According to r2SCAN+U, Li3Mn2O12P3 (space group P-1, no. 2) has a calculated band gap of 1.46 eV.